adsorbed ZrF$_2$ on the Al-terminated ZrAl$_3$(110) slab in the D0₂₃ structure was studied in rev-vdW-DF2, where its shortest bond from adsorbate Zr to surface Al equals 2.85 Å, its shortest bond from adsorbate F to surface Al equals 1.91 Å and its longest Zr-F bond length within the adsorbate equals 2.10 Å.